Computed values

orthorhombic MnFeAs [No. 62] / DFT (r2SCAN) / ρ_calc: 7.09 g/cm³ / signed distance to the hull of all other phases (positive above): 75 meV per atom / cohesive energy Ec: 3.81 eV/atom / electronic density of states at the Fermi level N(EF): 0.50 per eV per atom
monoclinic Ta2NbCl7 [No. 12] / r2SCAN+rVV10 / cell volume per atom: 22.1 Å^3/atom
MgMnCl4 [P2/c] / r2SCAN+U (remark: the magnetic order is undecided) / maximum local moment m_max: 4.51 Bohr magnetons / spontaneous magnetization: 0.00 T / energy change from FM to the most stable non-FM ordering: 0.0 meV per magnetic atom
triclinic Cr3V2O10 [No. 1] / r2SCAN+U / ΔHf: -2.27 eV/atom
cubic CeAuSn [No. 216] / DFT (r2SCAN) / shear modulus G: 32 GPa / Young's modulus of elasticity: 85 GPa
monoclinic FrTi2F6 [No. 15] / r2SCAN+U / ΔHf: -3.46 eV/atom
triclinic BiAsO3 [No. 2] / hybrid DFT (HSE06) / theoretical band-gap energy: 2.94 eV
LaBi [Fm-3m] / DFT (PBE) / net magnetization: 0.00 μ_B/atom
monoclinic Sr2FeO4 [No. 12] / r2SCAN+U / net magnetization: 0.00 μ_B/atom
trigonal BiTeBr [No. 156] / DFT (r2SCAN) / cell volume per atom: 36.9 Å^3/atom
rhombohedral Zr3Co4Sn [No. 166] / DFT (r2SCAN) / net magnetization: 0.50 μ_B/atom
2H-SrNiO3 / DFT (r2SCAN) / ρ_calc: 5.44 g/cm³ / cohesive energy Ec: 4.93 eV/atom